Crystal; System; Theory; Remark; Result
fluorinated bixbyite Y2O3(111) at a bridging F coverage of 3.1 nm⁻²; "F atom (in C5HF6O2; bonded to C; 1.6 Å above the adsorbate-free surface's top heavy atom; one of 2 alike) of reacted hexafluoroacetylacetone (enol) (split into C5HF6O2 (on Y) and H (on O)), areal coverage of 0.52 per square nanometer"; r2SCAN+rVV10; other products may be lower; F–C bond length 1.33 Å
hydroxylated bixbyite In2O3(111), with 3.4 bridging OH per nm²; "F atom (in C5HF6O2; bonded to C; one of 6 alike) of reacted hexafluoroacetylacetone (enol) (split into C5HF6O2 (on In) and H (on O)), coverage 0.56 per nm²"; r2SCAN+rVV10; other products may be lower; "F–C bond length 1.35 Å; height h above the top non-H atom of the adsorbate-free slab 1.9 Å"